* AlN (P63mc) with Ge on 2.78% of the Al sites (1.3×10²¹ cm⁻³), periodic array of neutral dopants, at the undoped r2SCAN lattice, no spin-orbit coupling: TASK on r2SCAN geometries (remark: not checked against measurements) change in VBM energy due to doping, with the host atom cores as reference 0.000 eV, VBM spectral weight 95 %, percentage contribution of germanium to the valence band maximum (VBM) 0.7 %, energy of the minority-spin valence band edge relative to the majority-spin edge 0.048 eV
* Ar segregated to the coincidence interface between Mo(001) and TiN(001), one solute atom per 0.79 nm², matched at 8:9 surface cells, rotated by 45°, TiN strained by -0.7% and -0.7%: r2SCAN (remark: not checked against measurements; an idealized interface, with no sites tried inside the TiN) segregation energy at the most stable site, relative to a substitutional site in bulk Mo (negative = favorable segregation) -4.03 eV
* gallium phosphide (GaP), sulfur atom occupying a phosphorus lattice site paired with an oxygen atom occupying a phosphorus lattice site, charge +1, spin 1/2, about Cs symmetry, nucleus: P with 4 Ga at 2.36 to 2.37 Å, 9.81 Å from the atom with the most spin: HSE06 (remark: this charge is never the stable one) net unpaired spin inside the atomic Voronoi polyhedron 0.003 electrons, N_p↑ − N_p↓ in the atom's PAW sphere 0.002 electrons
* amorphous 2:2:1 indium-gallium-zinc oxide, O atom (neighbours Zn at 2.05 Å (which has 4 O), In at 2.14 Å (6 O), In at 2.15 Å (5 O), In at 2.18 Å (6 O)), defect-free, quenched sample 8, 1 eV broadening, energy scale calibrated to ZnO's measured peak: r2SCAN with a full core hole (remark: such values missed their lab check; a learned potential made the glass) oxygen K-edge XAS onset (0.25 Mb cross-section threshold) 531.79 eV, O K-edge XAS centroid (528–548 eV) 538.32 eV, O K-edge XAS peak position (1st of 2 peaks) 533.8 eV, E_peak (O K-edge XAS, 2nd of 2 peaks) 539.1 eV
* interstitial H near the interface of Si3N4 on GaN(1-100), 2.2 Å into the GaN from interface 2, bonded to 1 N at charge +1, bonded to 3 Ga at charge -1: HISS (remark: one site in one model; its rebonding leaves an atom further out short of a bond; the same calculation in HSE06 missed its lab check) E(+1/-1) − E_V, with E_V of GaN 3.50 eV
* TiO2(101) (anatase), bare, reaction ZrCl4 → ZrCl3* + Cl* (dissociative adsorption), 1.16 nm² cell: r2SCAN+rVV10 (remark: this method missed its lab check on barriers; a higher saddle may lie on the way) E_act (adsorbed reactants → TS) 0.99 eV, transition-state energy relative to the separated reactants -1.68 eV, activation barrier for the reverse reaction 0.21 eV
* interstitial H near the interface of HfO2/SiO2 on Si(001) (model 2), 0.6 Å into the Si from interface 4, the lower (001) face of Si against SiO2, bonded to 1 O at charge +1, bonded to 1 Hf + 1 Si at charge -1, Fermi level at the VBM of Si, against H2 molecules: HISS (remark: one site in one model; its depth differs with its charge; not checked against measurements) E_form(q = +1) -0.48 eV, E_form(q = -1) 2.01 eV
* gaseous Zr(tBu)(OMe)3, name: (tert-butyl)trimethoxozirconium: ωB97X-D3(BJ) central atom–ligand distance d(Zr–C) 2.231 angstrom, central atom–ligand distance d(Zr–O) 1.930 angstrom, bond angle ∠(C–Zr–O) 104 °, angle O-Zr-O 114 °
* the gas-phase protolysis NbCl4F + HF → NbCl3F2 + HCl: PW6B95-D3(BJ)//ωB97X-D3(BJ) (remark: the same calculation in ωB97M-V missed its lab check on transition metals' reaction enthalpies) ΔH of reaction at 298 K -28.1 kJ/mol
* amorphous GaZnO_x (Ga/Zn = 5/1), Ga atom (bonded to 5 O; 3.07 Å from the defect) at an O vacancy (charge 0; the missing O was bonded to 3 Ga; nearest metals Ga at 1.5 Å, Ga at 1.6 Å, Ga at 2.8 Å, Ga at 3.1 Å and Ga at 3.7 Å): r2SCAN (remark: not checked against measurements; a learned potential made the glass; with the core hole its sign may differ) Ga 1s binding energy shift without final-state effects, relative to the Ga average in the defect-free film 0.42 eV, Ga 1s binding energy shift in the initial-state approximation, relative to the same atom without the defect 0.20 eV
* ordered Hf0.5Zr0.5O2 [Pc], tungsten atom occupying a hafnium lattice site paired with a lanthanum atom occupying a zirconium lattice site, polar orthorhombic phase, Hf and Zr in alternate (001) planes, charge -2, spin 3/2, about C1 symmetry, nucleus: O with 1 Hf at 2.03 Å and 2 Zr at 2.04 to 2.15 Å, 2.85 Å from the atom with the most spin: PBEsol on HSE06 geometries isotropic part of the ¹⁷O hyperfine tensor -9.77 MHz, ¹⁷O anisotropic HFCC A_aniso (A∥ = A_iso + 2A_aniso) -0.92 MHz, net unpaired spin inside the atomic Voronoi polyhedron 0.042 electrons
* substrate-free Hf0.5Zr0.5O2 film 6 cation layers thick, cut parallel to the (101) plane of the tetragonal P42/nmc crystal, indexed on a 3.6 × 3.6 × 5.2 Å cell, Hf and Zr in alternate planes, with 2 H2O taken up on each face, doped with 1 Si for Hf per 45 Å² cell, dopants in the middle layers: LDA on r2SCAN+rVV10 geometries (remark: not checked against measurements) silicon doping energy ΔE for film + SiO2 (α-cristobalite) → doped film + HfO2 (monoclinic) 0.583 eV per Si
* amorphous MgSiO3, one H2O molecule, at one cell's bottleneck, in a ring of 2 Mg, 5 Si and 7 O atoms, centred 1.65 Å from the nearest atom of the undisturbed glass, closest contact H to O 1.65 Å, at the transition state: r2SCAN+rVV10 (remark: a learned potential made the glass; for the intact gas, which may also react with the glass; a lower path may be missing) harmonic vibrational frequency of the guest's highest mode with the glass atoms frozen 3480 cm-1, 2nd highest harmonic vibrational wavenumber of the guest in the rigid glass 2970 cm-1, harmonic vibrational frequency of the guest's 3rd highest mode with the glass atoms frozen 1670 cm-1, 4th highest harmonic vibrational wavenumber of the guest in the rigid glass 960 cm-1, 5th highest harmonic vibrational wavenumber of the guest in the rigid glass 890 cm-1, 6th highest harmonic vibrational wavenumber of the guest in the rigid glass 740 cm-1
* beta-Ga2O3 [C2/m], Zr on Ga's site next to interstitial O, charge +1, on the Ga site with 6 O at 1.94 to 2.07 Å and the O site with 3 Ga at 1.84 to 1.94 Å, atom: O with 1 O at 1.53 Å, 1 Ga at 2.05 Å and 1 Zr at 2.12 Å, part of the defect: r2SCAN ΔSCF (remark: such values missed their lab check) O 1s XPS chemical shift vs. the mean of all oxygen sites in the defect-free crystal 1.88 eV, initial-state O 1s binding-energy shift with respect to the O site average in the pristine crystal 2.28 eV, final-state term of the O 1s CLS (referenced to the mean of all O sites in the defect-free bulk) -0.40 eV
* reaction Ir(hfac)(CO)2(g) + 5 HCOOH(g) → Ir(s) + 2 CO2(g) + 10 CO(g) + 5/2 H2(g) + 6 HF(g), hfac: hexafluoroacetylacetonate: optB88-vdW//rev-vdW-DF2 (remark: this method missed its lab check, putting depositions too far uphill) reaction energy (electronic) 6.92 eV, reaction free energy at 200 °C with each gas at 1 bar -4.56 eV, reaction free energy at 300 °C with each gas at 1 bar -6.66 eV, reaction free energy at 400 °C with each gas at 1 bar -8.76 eV
* bare a-HfO2, C atom (in C5H7O2; bonded to O and 2 C; one of 2 alike) of reacted acetylacetone (enol) (split into C5H7O2 (on Hf) and H (on O)), coverage 0.84 per nm²: r2SCAN on r2SCAN+rVV10 geometries (remark: one small patch, and a learned potential made the glass; other products may be lower) ground-state partial charge on C from Bader analysis 0.70 e
* amorphous 2:3:1 indium-gallium-zinc oxide, O atom (bonded to 1 In, 1 Ga and 1 Zn; 3.63 Å from the defect) at an O vacancy with one H 2.5 Å away (charge -1; as H on metal; the missing O was bonded to 2 Ga and 1 Zn; the metals nearest to the vacant site are Ga at 1.4 Å, Zn at 1.6 Å, Ga at 2.9 Å, Ga at 3.4 Å and Zn at 3.4 Å): LAK on r2SCAN geometries (remark: such values missed their lab check; a learned potential made the glass; metals trap two of the electrons, and in HSE06 such forms are almost never as stable as charge +1) C_Q(¹⁷O) 5.49 MHz
* pristine (001) facet of m-ZrO2, Si atom (in C3H9Si; bonded to 3 C, and to O of the surface) of reacted SiMe3Cl (split into C3H9Si (on O) and Cl (on Zr)), coverage 0.93 per nm²: PBEsol ΔSCF on r2SCAN+rVV10 geometries (remark: not checked against measurements; the surface is metastable, as it has a lower form; other products may be lower) ΔBE(Si 2p3/2) vs. Si bonded to 3 C and 1 Cl in Me3SiCl(g) -0.90 eV
* tetragonal Ru2Al3 [I4/mmm], Mg solute, rich limits set by the pure elements or spontaneous vacancies, ignoring other compounds: r2SCAN (remark: this method missed its lab check; this route is in doubt) equilibrium activation energy for diffusion by the Ru vacancy mechanism, relative to its most stable site (Ru-rich limit) 7.37 eV, equilibrium activation energy for diffusion by the Al vacancy mechanism, relative to its most stable site (Ru-rich limit) 3.00 eV, equilibrium activation energy for diffusion by the Ru vacancy mechanism, relative to its most stable site (Al-rich limit) 3.56 eV, equilibrium activation energy for diffusion by the Al vacancy mechanism, relative to its most stable site (Al-rich limit) 5.58 eV
* gas-phase dissociative electron attachment e⁻ + SnMe3(NCO) → SnMe3 + NCO⁻: CCSD(T)//ωB97X-D3(BJ) (remark: not checked against measurements) 0 K thermochemical limit for the reaction 0.70 eV
* amorphous GaZnO_x (Ga/Zn = 1/2), O atom (bonded to 4 Zn; 3.93 Å from the defect) at interstitial H (charge -1; as H on metal; nearest metals Ga at 1.6 Å, Zn at 1.7 Å, Zn at 2.8 Å, Ga at 3.1 Å and Zn at 3.4 Å): LAK on r2SCAN geometries (remark: such values missed their lab check; a learned potential made the glass; usually not the lowest form at this charge; includes a lasting rearrangement of the glass) C_Q(¹⁷O) -1.48 MHz
* reaction MoH2Cp2* → MoHCp2* + H* on Mo(110) precovered with 1.1 (Cp) per nm², 1.75 nm² cell: RPBE//rev-vdW-DF2 coverage-induced shift of the transition-state energy from its clean-surface value, both relative to the gas phase 0.51 eV
* heteroepitaxial Si0.5Ge0.5 on Si(001) constrained to the substrate's in-plane lattice constant, Si vacancy (charge -1; spin moment 1 μB; 2.1 Å into the Si0.5Ge0.5 from the interface; nearest its centre are Ge at 2.0 Å, Si at 2.0 Å and Ge at 2.0 Å) in a stack: PBEsol on HSE06 geometries (remark: atoms' shifts narrowly missed their lab check; one small model of the interface) defect-induced Ge 2p core-level binding energy shift (initial-state approximation, single atom at 2.0 Å from the defect centre, lower-valued of 2 groups there) -0.60 eV, defect-induced Ge 2p BE shift without final-state effects (one atom 2.0 Å from the defect center, higher signed value of the 2 site types there) -0.11 eV, defect-induced initial-state Si 2p CLS of a single atom at 2.0 Å from the centre of the defect 0.27 eV, defect-induced initial-state Si 2p CLS of a single atom at 2.1 Å from the centre of the defect -0.29 eV, defect-induced initial-state Ge 2p CLS of a single atom at 3.5 Å from the centre of the defect -0.09 eV, defect-induced Si 2p core-level binding energy shift (initial-state approximation, single atom at 3.6 Å from the defect centre, lower-valued of 2 groups there) -0.11 eV
* β-Si3N4(0001) surface with 6.0 NH2/nm² and 6.0 NH/nm², reaction N-SiH3* + N2H4 → N-SiH2(NHNH2)* + H2 (co-reactant's ligand exchange; following N-H* + SiH3(NiPr2) → N-SiH3* + HNiPr2; the grafted Si is bonded to one NH of the surface), 1.50 nm² cell: HSE06-D3(BJ)//r2SCAN+rVV10 with a CCSD(T) cluster correction (remark: not checked against measurements) binding energy of the reactant to the surface (negative if bound) -0.42 eV, E(separated products) − E(separated reactants) -0.40 eV, energy of reaction with all products still adsorbed, relative to the isolated reactants -0.47 eV, desorption energy of the gas-phase product 0.07 eV